Simulation summary

Q: What does r2SCAN ΔSCF on r2SCAN+rVV10 geometries give for a surface Hf atom (bonded to 4 F and 4 O; 2.2 Å below the adsorbate-free surface's top heavy atom) beside intact adsorbed HNMe2 on monoclinic HfO₂(1̄11) fluorinated to 18.3 F atoms/nm² (θ = 0.76 nm⁻²) (remark: its lab check passed, but had no case like this; the surface is metastable, as it has a lower form; a bond of the surface opens; less sure for a transition metal in a compound)?
A: The ΔBE(Hf 4f7/2) vs. the substrate peak is 0.97 eV, the initial-state Hf 4f7/2 chemical shift referenced to the substrate signal is 0.64 eV and the ΔBE_final(Hf 4f7/2) vs. substrate peak is 0.33 eV.